First-principles data

* diamond cubic elemental lead: PBEsol DOS within ~0.4 eV of E_F 0.299 states/eV per atom, ω_max(Γ) of the simulation cell 113.6 cm-1
* IrRhPt10 in I4/mmm: optB88-vdW cell volume per atom 15.5 Å3/atom